Computed values

When AgCl (Fm-3m) is measured, the electron affinity is 3 eV. WC gives the rock-salt AgCl (001) surface (d_slab = 10.9 Å) an E_vac − E_CBM of 4.51 eV.

PBE predicts that the (11-20) surface of ZrNbN2 (P-6m2) (4.6 Å film) has a mean nearest-neighbour distance of 2.045 Å, a z_max − z_min of the slab's atomic positions of 3.008 Å and a smallest interatomic separation of 1.980 Å.